Calculated properties

rev-vdW-DF2 gives the band of the antisymmetric C-H stretch of CH3 bonded to N (the highest in wavenumber of 3 such; 3 modes per cell) at the reacting site after the step Hf-O-H* + SiH(NMe2)3 → Hf-O-SiH(NMe2)2* + HNMe2 (earlier: HfCl4 binds at O-H and loses Cl as HCl, then H2O replaces the grafted group's Cl with OH, releasing HCl (three times)) on α-cristobalite SiO2(101) with 4.9 single silanols per nm² (1.6 nm² cell) (remark: not checked against measurements; the product may have lower forms) an infrared band strength per cell for out-of-plane polarisation of 3.4 km/mol. rev-vdW-DF2 gives the band of the rock of CH3 bonded to Al and Mo (the lower in wavenumber of 2 such; one mode per cell) at the reacting site after the step AlHMe2 → AlMe2* + H* on Mo(110) with no preadsorbed species (cell covering 1.1 square nanometres) (remark: not checked against measurements; the product may have lower forms) an infrared band strength per cell for out-of-plane polarisation of 1.2 km/mol. GGA-PBEsol predicts that the band of the O-H stretch of OH bonded to Si (5 modes per cell) at the reacting site before the step O-H* + SiMe3(NMe2) → O-SiMe3* + HNMe2 on (111) face of silicon with one OH grafted onto each outermost silicon atom (cell covering 1.2 square nanometres) (remark: not checked against measurements; an idealized termination; rough, from few k-points) has an IR band intensity per simulation cell (sum over both field directions parallel to the surface) of 310 km/mol. r2SCAN+rVV10 gives the band of the antisymmetric Hf-O stretch of O bonded to two Hf and Mo (mixed with the skeletal bend at Mo bonded to Cl and five O; skeletal bend at Hf bonded to seven O; one mode per cell) at the reacting site before the step O-H* + O-MoO2Cl* → (O)2MoO2* + HCl (earlier: MoO2Cl2 binds at O-H and loses Cl as HCl) on hydroxylated monoclinic HfO2(001) slab carrying 7.6 bridging OH groups per square nanometer (cell covering 1.1 square nanometres) (remark: not checked against measurements; less sure, as it couples to atoms that were held) an infrared band strength per cell for out-of-plane polarisation of 58 km/mol. r2SCAN+rVV10 predicts that the band of the rock of CH3 bonded to Al (mixed with the Zn-O stretch of O bonded to Al and three Zn; Al-C stretch of CH3 bonded to Al; the 4th highest in wavenumber of 4 such; one mode per cell) at the reacting site before the step AlMe2* → AlMe* + Me* (earlier: AlMe3 monomer dissociates at its bond to Me) on bare a-InGaZnO4 (amorphous InGaZnO4) surface (cell covering 1.2 square nanometres) (remark: not checked against measurements; one small patch, and a learned potential made the glass) has an infrared band strength per cell for out-of-plane polarisation of 1.8 km/mol. GGA-PBEsol gives the band of the wag of NH2 bonded to Hf and Si (one mode per cell) at the reacting site after the step N-Hf(NH2)(NMe2)2* + NH3 → N-Hf(NH2)2(NMe2)* + HNMe2 (earlier: Hf(NMe2)4 binds at N-H and loses NMe2 as HNMe2, then NH3 replaces the grafted group's NMe2 with NH2, releasing HNMe2) on β-Si3N4(0001) with 6.0 NH2/nm² and 6.0 NH/nm² (cell covering 1.5 square nanometres) (remark: not checked against measurements; another conformer than in r2SCAN+rVV10; the product may have lower forms; rough, from few k-points) an IR band intensity per simulation cell (sum over both field directions parallel to the surface) of 210 km/mol. r2SCAN+rVV10 predicts that the band of the Mo-O stretch of O bonded to Mo and two Ru (one mode per cell) at the reacting site after the step MoO2Cl2 → MoO2Cl* + Cl* on Ru(0001), with a quarter layer of O in hcp hollows (2×2) (1.0 nm² cell) (remark: not checked against measurements; the product may have lower forms) has an infrared band strength per cell for out-of-plane polarisation of 2.6 km/mol.